Within r2SCAN, Ga on In's site next to a vacancy of In in bixbyite In2O3 in Ia-3 (charge -1, on the In site with 6 O at 2.13 to 2.23 Å, atom: In with 5 O at 2.05 to 2.22 Å, 3.4 Å from the defect) is found to have a ground-state q_Bader(In) of 1.89 e and a change in In Bader charge relative to the perfect crystal of -0.05 e.

Within r2SCAN, In migration by the interstitial mechanism in RuSi in Pm-3m is found to have a Bader charge on In at the saddle point of 0.15 e, a m_In at the TS of 0 Bohr magnetons, a relaxation volume at the saddle point of 37.3 Å³, a shortest In-Si interatomic distance at the saddle point of 2.31 Å and a shortest In-Ru interatomic distance at the saddle point of 2.40 Å.

An In substitutional on Ir (In(Ir)) in Ir1 O2 in P4_2/mnm was studied in r2SCAN, where its In Bader charge equals 2.05 e, its local magnetic moment on In equals 0 Bohr magnetons, its relaxation volume equals 5.9 Å³ and its minimum In-O distance equals 2.06 Å.

A Be substitutional on In adjacent to a P vacancy defect (Be(In)–Vac(P)) in In1 P1 (defect charge of 0) was studied in r2SCAN (remark: the vacancy's electrons may be shared out unevenly), where its QTAIM charge of a single In atom 4.9 Å away from the defect centre equals 0.82 e, its ⟨q_Bader⟩ over 2 In atoms at 5.0 Å from the defect centre equals 0.82 e, its QTAIM charge of a single In atom 5.4 Å away from the defect centre equals 0.81 e and its QTAIM charge of a single P atom 5.6 Å away from the defect centre equals -0.81 e.